Task: estimate the hybrid DFT (HSE06) result for a (1 1 0) slab of MgCdGe₂P₄ [I4̄, #82] (top layer P, then CdGe, from the bulk band edges).
Answer: E_vac − E_CBM 3.65 eV

Task: estimate the hybrid DFT (HSE06) result for the hydrogen-tellurium pair (Hᵢ–Te_As) in gallium monoarsenide.
Answer: Eb (Fermi level at the valence band maximum, energy cost of separating the pair) -0.39 eV, Eb (Fermi level in the middle of the gap, energy cost of separating the pair) 0.31 eV, Eb (Fermi level at the conduction band minimum, energy cost of separating the pair) 0.78 eV and Eb (neutral defects, energy cost of separating the pair) 1.66 eV

Q: What does r2SCAN+U give for the (111) surface of Rb2NaMoF6 [Fm-3m] (ending in half a plane of Na over RbF3, from the bulk band edges)?
A: The IP is 3.87 eV.

Q: What does DFT (r2SCAN) give for a (1 0 1) slab of calcium selenate [I4₁/a, #88] (top layer Ca, then O)?
A: The outward relaxation of surface Ca atoms relative to the slab center is -0.30 Å.